{"formula": "2H-tantalum diselenide", "sg": "P6₃/mmc, no. 194", "case": "zirconium dopant on a tantalum site, on 1 of 8 sublattice sites", "xc": "optB88-vdW", "remark": "doubtful: it includes the strain energy of another functional's geometry", "substitution energy E_sub [eV]": -1.05}
{"formula": "ordered Ga₀.₅Al₀.₅Bi", "sg": "R3m, no. 160", "case": "(11-20) facet, t_film = 11.2 Å", "xc": "HISS", "calculated bandgap [eV]": 0.65}